Computed values

| Compound | Symmetry | measured | Theory | Remark | Calculated band gap [eV] |
|---|---|---|---|---|---|
| F6InNa3 | P21/c | - | DD-r2SCANH with spin-orbit coupling | - | 11.61 |
| CuInMgTe3 | Cm | - | hybrid DFT (HSE06) | - | 1.41 |
| Rb2AgVCl6 | I4/m | - | hybrid DFT (HSE06) | - | 3.02 |
| RhSbAs | P21/c | band gap 0.4 eV (ceramic, 300 to 500 K, thermal gap, approximate, resistivity vs temperature) | DFT (r2SCAN) | - | 0.41 |
| As2Mg | I4122 | - | hybrid DFT (HSE06) | - | 1.49 |
| La2O6W | I-42m | - | PBE0 | - | 6.45 |
| AgIn3Sb2Te2 | P-4m2 | - | hybrid DFT (HSE06) | - | 0.39 |
| BeO2Zn | I-42d | - | hybrid DFT (HSE06) | - | 4.62 |
| Si2TbTh2 | P4/mbm | - | DFT (r2SCAN) | 4f levels left out | 0.00 |
| GaInMgO4 | Imma | - | hybrid DFT (HSE06) | - | 3.55 |
| MgAgAs-type GePtTi | - | - | hybrid DFT (HSE06) | - | 1.65 |
| AgO8RhS2 | C2/m | - | hybrid DFT (HSE06) | - | 3.09 |